DFT results

r2SCAN+rVV10 predicts that Sn5O6 (P2/c) has a magnetization M of 0.0 μB per atom.

r²SCAN predicts that Mn11NiP23N (P1) has a magnetization M of 0.0 μB per atom.

r2SCAN+rVV10 predicts that BaBe2N2 (I4/mcm) has a magnetization M of 0.0 μB per atom.

r²SCAN predicts that LaPRh2 (Cmcm, No. 63) has a magnetization M of 0.0 μB per atom.

HSE06 predicts that ZnGa2GeAs4 (I-42m) has a magnetization M of 0.0 μB per atom.

PBEsol predicts that Hg4Sc2Zn (P4/mmm, No. 123) (remark: the magnetic order is undecided) has a magnetization M of 0.1 μB per atom.

r²SCAN gives Al6Ru8SiTa3 (Cmmm, No. 65) (remark: the magnetic order is undecided) a magnetization M of 0.0 μB per atom.

r2SCAN+rVV10 gives CsGaAl2Sb2Se2 (I-4m2) a magnetization M of 0.0 μB per atom.

r2SCAN+U gives Al2CoO4 (Fd-3m, No. 227) a magnetization M of 0.0 μB per atom.

r²SCAN gives Ni2Ge (C2/m) (remark: the magnetic order is undecided) a magnetization M of 0.1 μB per atom.

r2SCAN+rVV10 predicts that GaSn2Sb (I-42d) has a magnetization M of 0.0 μB per atom.

r²SCAN predicts that FeCo2Ga4 (I4/mmm) has a magnetization M of 0.0 μB per atom.